PET-OMat-S (machine-learned potential) predicts that Heusler FeCo2Sn [Fm-3m] has a polycrystalline shear modulus in the Voigt-Reuss-Hill approximation of 45.54 GPa, an E_VRH of 124.4 GPa, a C11 of 181.4 GPa, a C12 of 141.6 GPa, a C44 of 78.48 GPa and a Poisson's ratio ν_H in the Hill approximation of 0.366.
SevenNet-0 (machine-learned potential) predicts that ScRh2Si2 [I4/mmm] has a polycrystalline shear modulus in the Voigt-Reuss-Hill approximation of 36.98 GPa, an E_VRH of 102.9 GPa, a C11 of 201.8 GPa, a C12 of 138.8 GPa, a C13 of 124.9 GPa and a C33 of 241.1 GPa.
PBEsol predicts that BaTiN2 [P4/nmm] has a polycrystalline shear modulus in the Voigt-Reuss-Hill approximation of 49.45 GPa, an E_VRH of 129.6 GPa, a C11 of 197.2 GPa, a C12 of 141.3 GPa and a C13 of 64.90 GPa.
B3LYP predicts that Ga4InAlP4Sb2 [C2] has a polycrystalline shear modulus in the Voigt-Reuss-Hill approximation of 41.88 GPa, an E_VRH of 102.5 GPa, a highest phonon frequency at q = 0 for the cell used in the calculation of 387.2 cm-1, a Poisson's ratio ν_H in the Hill approximation of 0.224, an empirically estimated Vickers hardness of 6.323 GPa and a longitudinal wave speed c_L in a polycrystal of 5.181 km/s.
MACE-MPA-0 (machine-learned potential) gives Sn6SiGe5 [Cm] a polycrystalline shear modulus in the Voigt-Reuss-Hill approximation of 18.70 GPa, an E_VRH of 49.54 GPa, a highest phonon frequency at q = 0 for the cell used in the calculation of 285.9 cm-1, a ΔH_mix relative to SnGe (Imm2) and SnSi (Imm2) of 1.283 meV per atom, a Poisson's ratio ν_H in the Hill approximation of 0.325 and an empirically estimated Vickers hardness of 2.823 GPa.
PET-OMat-S (machine-learned potential) gives Pt2Ti2Sr [I4/mmm] a polycrystalline shear modulus in the Voigt-Reuss-Hill approximation of 39.24 GPa, an E_VRH of 103.8 GPa, a C11 of 154.8 GPa, a C12 of 76.23 GPa, a C13 of 71.81 GPa and a C33 of 131.7 GPa.
PET-OMAD-S (machine-learned potential) predicts that ordered NbAs0.25P0.75 [C2] has a polycrystalline shear modulus in the Voigt-Reuss-Hill approximation of 88.61 GPa, an E_VRH of 227.0 GPa, a highest phonon frequency at q = 0 for the cell used in the calculation of 379.8 cm-1, a ΔH_mix relative to NbAs (I41md) and NbP (I41md) of 8.909 meV per atom, a Poisson's ratio ν_H in the Hill approximation of 0.281 and a longitudinal wave speed c_L in a polycrystal of 6.444 km/s.
PET-OMAD-S (machine-learned potential) predicts that WTa2CN2 [Pm] has a polycrystalline shear modulus in the Voigt-Reuss-Hill approximation of 167.2 GPa, an E_VRH of 424.8 GPa, a Poisson's ratio ν_H in the Hill approximation of 0.271, a longitudinal wave speed c_L in a polycrystal of 6.062 km/s, a S-wave velocity of the polycrystalline material of 3.399 km/s and a θ_D from the mean sound velocity of 503.3 K.
MACE-MPA-0 (machine-learned potential) gives Ga3In2P3As2 [R3m] a polycrystalline shear modulus in the Voigt-Reuss-Hill approximation of 30.24 GPa, an E_VRH of 78.57 GPa, a C11 of 109.9 GPa, a C12 of 43.82 GPa, a C13 of 37.86 GPa and a C33 of 128.8 GPa.
SevenNet-l3i5 (machine-learned potential) predicts that Pt4Ti [I4/m] has a polycrystalline shear modulus in the Voigt-Reuss-Hill approximation of 66.70 GPa, an E_VRH of 182.6 GPa, a C11 of 304.0 GPa, a C12 of 182.8 GPa, a C13 of 205.0 GPa and a C33 of 287.5 GPa.
SevenNet-l3i5 (machine-learned potential) predicts that RuZn2Ge [P63/mmc] (remark: doubtful: it relaxed to a cell whose proportions differ from the given one's by over 8%) has a polycrystalline shear modulus in the Voigt-Reuss-Hill approximation of 34.78 GPa, an E_VRH of 96.16 GPa, a C11 of 193.2 GPa, a C12 of 133.3 GPa, a C13 of 95.14 GPa and a C33 of 197.9 GPa.
PET-OMAD-S (machine-learned potential) predicts that Al4Ti2Ta [I4/mmm] has a polycrystalline shear modulus in the Voigt-Reuss-Hill approximation of 73.82 GPa, an E_VRH of 183.2 GPa, a C11 of 217.5 GPa, a C12 of 98.16 GPa, a C13 of 70.16 GPa and a C33 of 167.1 GPa.
MACE-MPA-0 (machine-learned potential) predicts that Lu3MgN [Pm-3m] has a polycrystalline shear modulus in the Voigt-Reuss-Hill approximation of 45.19 GPa, an E_VRH of 116.4 GPa, a C11 of 132.5 GPa, a C12 of 70.98 GPa, a C44 of 58.46 GPa and a Poisson's ratio ν_H in the Hill approximation of 0.288.
PET-MAD-S 1.6 (machine-learned potential) gives GaZnHf4 [I422] a polycrystalline shear modulus in the Voigt-Reuss-Hill approximation of 58.07 GPa, an E_VRH of 147.1 GPa, a C11 of 172.7 GPa, a C12 of 82.08 GPa, a C13 of 63.78 GPa and a C33 of 180.4 GPa.
PET-OMAD-S (machine-learned potential) gives Na3SbS2Se2 [Fmm2] a polycrystalline shear modulus in the Voigt-Reuss-Hill approximation of 10.30 GPa, an E_VRH of 26.77 GPa, a Poisson's ratio ν_H in the Hill approximation of 0.299, a longitudinal wave speed c_L in a polycrystal of 3.184 km/s, a S-wave velocity of the polycrystalline material of 1.704 km/s and a θ_D from the mean sound velocity of 196.1 K.
PBEsol gives Al3BP4 [P-4m2] a polycrystalline shear modulus in the Voigt-Reuss-Hill approximation of 54.14 GPa, an E_VRH of 137.3 GPa, a C11 of 175.3 GPa, a C12 of 38.57 GPa and a C13 of 71.65 GPa.
SevenNet-l3i5 (machine-learned potential) gives CuGeAsSe [R3m] a polycrystalline shear modulus in the Voigt-Reuss-Hill approximation of 18.15 GPa, an E_VRH of 49.03 GPa, a C11 of 79.35 GPa, a C12 of 45.21 GPa, a C13 of 37.99 GPa and a C33 of 92.46 GPa.
PBEsol predicts that Fr2AgGaF6 [Fm-3m] has a polycrystalline shear modulus in the Voigt-Reuss-Hill approximation of 8.97 GPa, an E_VRH of 25.34 GPa, a C11 of 53.11 GPa, a C12 of 46.37 GPa and a C44 of 16.84 GPa.
PET-MAD-S 1.6 (machine-learned potential) predicts that TiHf2SiC4 [P3m1] has a polycrystalline shear modulus in the Voigt-Reuss-Hill approximation of 65.50 GPa, an E_VRH of 172.8 GPa, a C11 of 249.9 GPa, a C12 of 108.3 GPa, a C13 of 110.3 GPa and a C33 of 278.3 GPa.
PET-OMAD-S (machine-learned potential) gives SnSi5 [Imm2] a polycrystalline shear modulus in the Voigt-Reuss-Hill approximation of 39.67 GPa, an E_VRH of 101.3 GPa, a Poisson's ratio ν_H in the Hill approximation of 0.278, an empirically estimated Vickers hardness of 5.990 GPa, a longitudinal wave speed c_L in a polycrystal of 6.290 km/s and a S-wave velocity of the polycrystalline material of 3.490 km/s.
PET-MAD-S 1.6 (machine-learned potential) predicts that AuCu2VSe4 [P-42m] has a polycrystalline shear modulus in the Voigt-Reuss-Hill approximation of 19.55 GPa, an E_VRH of 49.71 GPa, a C11 of 72.40 GPa, a C12 of 21.09 GPa, a C13 of 15.26 GPa and a C33 of 78.57 GPa.
PET-OMat-S (machine-learned potential) predicts that Sc2SbS [R-3m] has a polycrystalline shear modulus in the Voigt-Reuss-Hill approximation of 42.99 GPa, an E_VRH of 108.3 GPa, a C11 of 121.1 GPa, a C12 of 39.32 GPa, a C13 of 57.76 GPa and a C33 of 127.2 GPa.
PET-OMat-S (machine-learned potential) gives AuNi5 [P4/mmm] a polycrystalline shear modulus in the Voigt-Reuss-Hill approximation of 63.09 GPa, an E_VRH of 170.1 GPa, a C11 of 279.8 GPa, a C12 of 131.7 GPa, a C13 of 167.1 GPa and a C33 of 201.4 GPa.
PET-OMat-S (machine-learned potential) predicts that GaHg2CuTe2S2 [P1] has a polycrystalline shear modulus in the Voigt-Reuss-Hill approximation of 19.56 GPa, an E_VRH of 51.52 GPa, a highest phonon frequency at q = 0 for the cell used in the calculation of 296.9 cm-1, a ΔH_mix relative to CuHg2GaTe4 (I-4) and CuHg2GaS4 (I-4) of 19.86 meV per atom, a Poisson's ratio ν_H in the Hill approximation of 0.317 and a longitudinal wave speed c_L in a polycrystal of 3.341 km/s.
Stillinger-Weber (force field) gives Hg2Zn2S3Se [R3m] a polycrystalline shear modulus in the Voigt-Reuss-Hill approximation of 29.17 GPa, an E_VRH of 77.52 GPa, a C11 of 115.6 GPa, a C12 of 55.63 GPa, a C13 of 52.86 GPa and a C33 of 126.2 GPa.
PET-MAD-S 1.6 (machine-learned potential) gives InSr2 [I4/mmm] a polycrystalline shear modulus in the Voigt-Reuss-Hill approximation of 13.14 GPa, an E_VRH of 31.35 GPa, a C11 of 35.81 GPa, a C12 of 9.12 GPa, a C13 of 11.12 GPa and a C33 of 22.04 GPa.
PET-OMat-S (machine-learned potential) gives CdCN2 (cadmium cyanamide) [I-42d] a polycrystalline shear modulus in the Voigt-Reuss-Hill approximation of 8.36 GPa, an E_VRH of 23.69 GPa, a C11 of 44.40 GPa, a C12 of 37.52 GPa, a C13 of 55.62 GPa and a C33 of 125.8 GPa.
PET-OMat-S (machine-learned potential) predicts that CuNiTe [F-43m] has a polycrystalline shear modulus in the Voigt-Reuss-Hill approximation of 17.66 GPa, an E_VRH of 50.11 GPa, a C11 of 118.7 GPa, a C12 of 95.20 GPa, a C44 of 23.21 GPa and a Poisson's ratio ν_H in the Hill approximation of 0.419.
PET-OMat-S (machine-learned potential) gives Ga3In3P5As [P3m1] a polycrystalline shear modulus in the Voigt-Reuss-Hill approximation of 35.38 GPa, an E_VRH of 89.24 GPa, a C11 of 112.7 GPa, a C12 of 37.35 GPa, a C13 of 32.35 GPa and a C33 of 132.2 GPa.
PBEsol gives Ag2YLiP2 [P-3m1] a polycrystalline shear modulus in the Voigt-Reuss-Hill approximation of 37.68 GPa, an E_VRH of 99.22 GPa, a C11 of 187.6 GPa, a C12 of 72.10 GPa, a C13 of 44.82 GPa and a C33 of 132.5 GPa.
MACE-MPA-0 (machine-learned potential) predicts that Al5Ni4Nb [P4/mmm] has a polycrystalline shear modulus in the Voigt-Reuss-Hill approximation of 77.30 GPa, an E_VRH of 201.8 GPa, a C11 of 226.2 GPa, a C12 of 135.0 GPa, a C13 of 147.5 GPa and a C33 of 241.8 GPa.
SevenNet-0 (machine-learned potential) gives Al3InN3Sb [Pm] (remark: doubtful: it relaxed to a cell whose proportions differ from the given one's by over 8%) a polycrystalline shear modulus in the Voigt-Reuss-Hill approximation of 16.29 GPa, an E_VRH of 44.09 GPa, a Poisson's ratio ν_H in the Hill approximation of 0.353, a longitudinal wave speed c_L in a polycrystal of 4.038 km/s, a S-wave velocity of the polycrystalline material of 1.923 km/s and a θ_D from the mean sound velocity of 250.7 K.